Computed values

According to DFT-PBEsol, the (0 1 0) monoclinic GaAl₂Sb₃ surface [Cc] (19.5 Å thin film) has an ionization energy of 4.72 eV.
At the sX-LDA level, the (100) surface of FrAuSe [Cmcm] (3.6 Å film) shows an ionization energy of 4.37 eV.
At the DFT-HSE06 level, the (0 1 0) orthorhombic Ga₃NPAs surface [Imm2] (7.4 Å thin film) shows an ionization energy of 5.05 eV.
At the DFT-r2SCAN level, the (101̄0) rhombohedral Cs₃Rb₂AuBi₂ surface [R3̄m] (5.5 Å thin film) shows an ionization energy of 1.72 eV.
At the rMS-RPBEl level, the (0 1 0) monoclinic Fr₂Na₃Br₅ surface [C2/m] (7.0 Å thin film) shows an ionization energy of 5.54 eV.
According to HSE06+D3(BJ), a nanosheet of monoclinic HfSeTe [Pm] (2 ML) has an ionization energy of 5.12 eV.
At the DFT-PBEsol level, the (0 1 0) monoclinic BaC₂ surface [C2/c] (7.1 Å thin film) (remark: doubtful: the cells may differ in a second way, such as a distortion that only some of them made, so their differences needn't come from the stated change) shows an ionization energy of 3.89 eV.
According to HSEsol, a sheet of Pt3TiTeSe7 [Cm] (2 layers) (remark: doubtful) has an ionization energy of 5.79 eV.
According to DFT-HSE06, the (1 0 0) orthorhombic In₃GaAlSb₅ surface [Imm2] (9.0 Å thin film) has an ionization energy of 4.94 eV.
According to DFT (LDA), the (1 0 0) monoclinic SnGe₂Si₂ surface [C2/m] (10.1 Å thick hydrogen-passivated film) has an ionization energy of 4.64 eV.
According to DFT-r2SCAN, the (112̄0) rhombohedral SrZnO₂ surface [R3̄m] (7.6 Å thin film) has an ionization energy of 4.79 eV.
At the AM05 level, As substituting for P in a sheet of RhPCl2 (1 in 9) (remark: doubtful) shows an ionization energy of 6.73 eV.